Computed values

| formula | symmetry | theory | remark | net spin moment [Bohr magnetons per atom] |
|---|---|---|---|---|
| MgAuGa | P-62m | r²SCAN+rVV10 | - | 0.00 |
| BaPt3Al5 | Cmcm | DFT (r2SCAN) | - | 0.00 |
| Y2Sc3Rh2 | C2/m | DFT (r2SCAN) | the magnetic order is undecided | 0.13 |
| Ti4BN2 | P-1 | DFT (r2SCAN) | - | 0.00 |